Simulation summary

RhCl(PF3)2* + Si* → Rh(PF3)2* + SiCl* over Rh(111) at an Si precoverage of 10.2 per nm², supercell area of 1.57 nm² / optB88-vdW//rev-vdW-DF2 (remark: the same calculation in rev-vdW-DF2 missed its lab check on clean surfaces' barriers; the clean surface's value is doubtful; the barrier may be too low, as DFT didn't follow the whole path; the clean surface's cell may differ in width) / E_TS(covered) − E_TS(clean), both relative to the gas phase 0.59 eV
ruthenium at the Σ5 [001](310) symmetrical tilt grain boundary in fcc copper, replacing Cu, 4.95 solute atoms per nm² / LDA + Landauer transport (remark: the same calculation in r2SCAN missed its lab check on pure metals' clean boundaries; what a magnetic solute adds depends strongly on the functional; the functionals differ on the solute's moment; may not be converged; its magnetic state is unsure) / spin-up RA product 1.25 fΩ m² / spin-down RA product 1.25 fΩ m²
W3CoB3 (Cmcm), r2SCAN structure, axes a < b < c / r2SCAN + Boltzmann transport with a constant mean free path (remark: this method missed its lab check; the mean Hall coefficient's sign depends on the scattering that is assumed; the bands' parts of the mean Hall coefficient nearly cancel, so unequal scattering could change even its sign) / ordinary Hall coefficient for B ∥ a and ω_cτ ≪ 1 at 295 K (R_H < 0 for electrons) 3.13 ×10⁻¹⁰ m³/C / low-field ordinary Hall constant at 295 K for a field applied along the b direction (positive if hole-like) 3.76 ×10⁻¹⁰ m³/C / low-field ordinary Hall coefficient R_H at 295 K for B ∥ c -4.25 ×10⁻¹⁰ m³/C / low-field ordinary Hall constant at 295 K, averaged over field directions (positive if hole-like) 0.881 ×10⁻¹⁰ m³/C
aqueous equilibrium [Ce(H2O)8]³⁺ + Br⁻ ⇌ [CeBr(H2O)8]²⁺ / ωB97M-V/SMD//B3LYP-D4 with 12 explicit outer waters (remark: this method missed its lab check; the method's mean absolute error on like measurements is 1.8 log units) / common logarithm of the equilibrium binding constant at 25 °C -3.3 / standard reaction Gibbs energy at 25 °C 18.8 kJ/mol